Cd2(PO4)(OH) (space group P-1) was studied in DFT (r2SCAN), where its Cd 4d electron count per atom (filled states) equals 9.9, its occupied Cd 4d band centre relative to the VBM equals -6.17 eV, its H 1s electron count per atom (filled states) equals 0.3, its occupied H 1s band centre relative to the VBM equals -5.54 eV, its P 3p electron count per atom (filled states) equals 1.0 and its occupied P 3p band centre relative to the VBM equals -4.88 eV.
Within DFT (r2SCAN), Ca2Fe5B4 (space group Fmmm) is found to have an electronic DOS at the Fermi energy of 0.40 per eV per atom.
Within r2SCAN+rVV10, triclinic C16H38I2N4O2 (space group P-1) is found to have a volume per atom of 8.7 A^3/atom.
rhombohedral CaMnSe2 (space group R-3m) was studied in r2SCAN shifted to the HSE06 gap, where its no(589 nm) equals 2.58 and its refractive index nc at 589 nm equals 2.55.
cubic LiIn3F6 (space group Fm-3m) was studied in DFT (r2SCAN), where its In 5s electron count per atom (filled states) equals 1.3, its occupied In 5s band centre relative to the VBM equals -1.83 eV, its In 5p electron count per atom (filled states) equals 0.5, its occupied In 5p band centre relative to the VBM equals -4.61 eV, its F 2p electron count per atom (filled states) equals 5.6 and its occupied F 2p band centre relative to the VBM equals -4.00 eV.
Within r2SCAN shifted to the HSE06 gap, rhombohedral ScSbO3 (space group R3m) is found to have a direct absorption onset at α = 1 μm⁻¹ of 4.75 eV, a theoretical excess of the optical onset over the energy gap of 0.07 eV, a direct absorption onset at α = 10 μm⁻¹ of 4.87 eV, an α_dir(589 nm) of 0.00 per μm and a η_max of an ideal 0.5 μm thick solar cell (direct transitions only) of 0.0 %.
ScCu4Zn2 (space group I4/mmm) was studied in DFT (r2SCAN), where its magnitude of the Cu quadrupole coupling constant equals 8.61 MHz, its highest nuclear quadrupole resonance frequency of copper equals 4.40 MHz, its main component Vzz of the EFG tensor at Zn equals 0.25 ×10²¹ V/m², its (Vxx − Vyy)/Vzz at the Zn site equals 0.00, its magnitude of the Zn quadrupole coupling constant equals 0.731 MHz and its highest nuclear quadrupole resonance frequency of zinc equals 0.219 MHz.
Within DFT (r2SCAN), tetragonal Ni3ZnGa2 (space group P4/mmm) is found to have a Ni 3d electron count per atom (filled states) of 9.0, a nickel 3d band centre (filled states only, Fermi level at zero) of -2.08 eV, a Zn 3d electron count per atom (filled states) of 10, a zinc 3d band centre (filled states only, Fermi level at zero) of -7.53 eV, a Ga 4s electron count per atom (filled states) of 1.1 and a gallium 4s band centre (filled states only, Fermi level at zero) of -7.85 eV.
SmNiZn (space group P-62m) was studied in DFT (r2SCAN), where its L* equals 80, its CIE a* equals -2, its yellowness (b*) equals -1 and its CIELAB chroma C* equals 2.
Within DFT (r2SCAN), hexagonal chlorapatite Ca5(PO4)3Cl is found to have a conduction-band density-of-states effective mass of 0.54 m_e, a conduction-band effective DOS at 300 K of 9.8e+18 cm^-3, a ΔE to next CB of 0.24 eV, a hole eff. mass of 4.7 m_e, an effective hole mass for density of states calculations of 7.5 m_e and an effective density of states at the valence band edge at 300 K of 5.2e+20 cm^-3.
Within r2SCAN+U, rhombohedral Ni5Ti(PO4)6 (space group R3) is found to have an E_f of -2.00 eV/atom.
Within DFT (r2SCAN), monoclinic Co3SnTe5 (space group P2/m) is found to have a Co 3d partial density of states at the Fermi level per eV per Co atom of 0.46, a Sn 5s partial density of states at the Fermi level per eV per Sn atom of 0.044, a Sn 5p partial density of states at the Fermi level per eV per Sn atom of 0.19, a Te 5s partial density of states at the Fermi level per eV per Te atom of 0.028 and a Te 5p partial density of states at the Fermi level per eV per Te atom of 0.23.
Within DFT (r2SCAN), Ti2Ta2NbC5 (space group R3m) is found to have a shortest Ti–C distance of 2.18 Å, a shortest Ta–C distance of 2.21 Å and a shortest Nb–C distance of 2.22 Å.
orthorhombic La3Cu4Ge4 (space group Immm) was studied in DFT (r2SCAN), where its electronic DOS at the Fermi energy equals 0.38 per eV per atom.
cubic MgPdPtIn (space group F-43m) was studied in DFT (r2SCAN), where its In 5p electron count per atom (filled states) equals 2.5 and its indium 5p band centre (filled states only, Fermi level at zero) equals -3.72 eV.
rhombohedral SrNi2RhGa4 (space group R-3m) was studied in DFT (r2SCAN), where its ε2^inter(0.5 eV) equals 31, its ε2^inter(0.75 eV) equals 39, its ε2^inter(1 eV) equals 21, its ε2^inter(1.25 eV) equals 25, its ε2^inter(1.5 eV) equals 23 and its ε2^inter(2 eV) equals 12.